[DFT-PBEsol] BaMgS2O8 [R-3], (10-10) in-plane biaxial strain of -1.2%: ε(0) = 8
[DFT-r2SCAN] ordered In0.25Ga0.75P0.5Sb0.5 [P3m1], (0001) in-plane biaxial strain of +3% (remark: without LO-TO splitting): highest Γ-point phonon frequency = 339 cm^-1